Simulation summary

Within PET-OMat-S+D3(BJ) (machine-learned potential), TaYCl₈ (#3) is found to have a bulk modulus B0 of 11 GPa. Within PBE, SiSeS (I212121) is found to have a bulk modulus B0 of 22 GPa. AlB₃As₄ (#215) was studied in PBE, where its bulk modulus B0 equals 105 GPa. Cr₄CuMgSe₈ (#216) was studied in PET-OMat-S (machine-learned potential), where its bulk modulus B0 equals 68 GPa. ordered Hf₀.₅Zr₀.₅Al₃ (#63) was studied in MACE-MPA-0 (machine-learned potential), where its bulk modulus B0 equals 119 GPa. Ta₂RhAlO₈ (#44) was studied in PBEsol, where its bulk modulus B0 equals 238 GPa. BiSbSeTe2 (R3m) was studied in PET-MAD-S 1.6+D3(BJ) (machine-learned potential), where its bulk modulus B0 equals 32 GPa. Within MACE-MPA-0 (machine-learned potential), ordered Cd₀.₂Mg₀.₆Hg₀.₂S₀.₈Te₀.₁Se₀.₁ (#6) is found to have a bulk modulus B0 of 48 GPa. Ni₂AsBi (#187) was studied in PBEsol, where its bulk modulus B0 equals 124 GPa. Pt4AlTlP3I3 (P3m1) was studied in PET-OMAD-S (machine-learned potential), where its bulk modulus B0 equals 60 GPa. In4Ga2P3Sb3 (Pmm2) was studied in PBEsol, where its bulk modulus B0 equals 56 GPa. Within PBEsol, WTaSi₄ (#2) is found to have a bulk modulus B0 of 211 GPa. TiSiC₂ (#186) was studied in SevenNet-0 (machine-learned potential), where its bulk modulus B0 equals 192 GPa. AlIn₆As₄Sb₃ (#44) was studied in PET-OMat-S (machine-learned potential), where its bulk modulus B0 equals 44 GPa. Within MACE-MPA-0 (machine-learned potential), Nb2Si3C5 (R3m) is found to have a bulk modulus B0 of 174 GPa. Mn3Fe (Pm-3m) was studied in PET-OMat-S (machine-learned potential), where its bulk modulus B0 equals 178 GPa. CdPb2Cl6 (P-31m) was studied in PBEsol, where its bulk modulus B0 equals 38 GPa. Within PET-OMat-S (machine-learned potential), CoFe₂Mn (#65) is found to have a bulk modulus B0 of 162 GPa. Within PBEsol, SnSiO4 (Pmmm) is found to have a bulk modulus B0 of 228 GPa. PdNiK₄As₄ (#12) was studied in r²SCAN, where its bulk modulus B0 equals 24 GPa. Within MACE-MPA-0 (machine-learned potential), AlSc₂YN₄ (#10) is found to have a bulk modulus B0 of 193 GPa. ordered Sn₀.₂₅Ge₀.₅Si₀.₂₅O₂ (#35) was studied in r²SCAN, where its bulk modulus B0 equals 252 GPa. Within PET-OMat-S (machine-learned potential), ordered Si₀.₇₅Ge₀.₂₅ (#115) is found to have a bulk modulus B0 of 80 GPa. cubic GaP was studied in PBEsol (remark: doubtful), where its bulk modulus B0 equals 85 GPa. Measurements on it find a bulk modulus of 88.3 GPa.